## monoclinic HfO2 (P21/c), Al on Hf's site next to interstitial Cu
HSE06 results
remark: shallow levels aren't counted
highest stable charge: 3 e
lowest stable charge: -2 e

## 4H-SiC, complex of fluorine on the carbon site and scandium on the silicon site (F$_\text{C}$–Sc$_\text{Si}$)
HSE06 results
remark: shallow levels aren't counted
highest stable charge: 2 e
lowest stable charge: -1 e

## wurtzite GaN, complex of manganese on the gallium site and zinc on the gallium site (Mn$_\text{Ga}$–Zn$_\text{Ga}$)
HSE06 results
remark: shallow levels aren't counted
highest stable charge: 1 e
lowest stable charge: -2 e

## α-Al2O3 (R-3c), Li on Al's site
HSE06 results
remark: the host may rearrange around Li_Al(+2); shallow levels aren't counted
highest stable charge: 2 e

## B1 MgO, complex of sodium on the magnesium site and sodium on the magnesium site (Na$_\text{Mg}$–Na$_\text{Mg}$)
HSE06 results
remark: shallow levels aren't counted
highest stable charge: 0 e
lowest stable charge: -2 e

## diamond cubic Si (Fd-3m, no. 227), complex of substitutional gold and substitutional bismuth (Au$_\text{Si}$–Bi$_\text{Si}$)
HSE06 results
remark: shallow levels aren't counted
highest stable charge: 1 e
lowest stable charge: -1 e

## monoclinic ZrO$_2$ (P2$_1$/c, no. 14), complex of calcium on the zirconium site and titanium on the zirconium site (Ca$_\text{Zr}$–Ti$_\text{Zr}$)
HSE06 results
remark: the host may rearrange around Ca_Zr–Ti_Zr(+1); a lower state of Ca_Zr–Ti_Zr(+1) may be missing; shallow levels aren't counted
highest stable charge: 1 e

## HfZrO4 (Pc), La on Zr's site next to W on Hf's site, an ordered alloy
HSE06 results
remark: shallow levels aren't counted
highest stable charge: 2 e

## monoclinic Ga$_2$O$_3$, complex of tin on the gallium site and zinc on the gallium site (Sn$_\text{Ga}$–Zn$_\text{Ga}$)
HSE06 results
remark: shallow levels aren't counted
highest stable charge: 2 e
lowest stable charge: 0 e

## wurtzite AlN (P6$_3$mc, no. 186), complex of gallium on the aluminum site and magnesium on the aluminum site (Ga$_\text{Al}$–Mg$_\text{Al}$)
HSE06 results
remark: shallow levels aren't counted
highest stable charge: 0 e
lowest stable charge: -1 e